DFT results

amorphous InGaZnO4 of low density (5.24 g/cm³), Zn atom (with a share of the trapped electrons; neighbours O at 1.94 and 1.99 Å; nearest metal Ga at 2.46 Å; 3.83 Å from the defect) at interstitial H (charge -1; as a hydroxyl; nearest metals Zn at 2.7 Å, In at 2.7 Å, Ga at 3.0 Å, Ga at 3.1 Å and In at 3.2 Å) by HSE06 on r2SCAN geometries (remark: such values missed their lab check; a learned potential made the glass; metals trap two of the electrons, and in HSE06 such forms are almost never as stable as charge +1; includes a lasting rearrangement of the glass) -> ⁶⁷Zn quadrupolar coupling constant C_Q 42.3 MHz, η_Q 0.23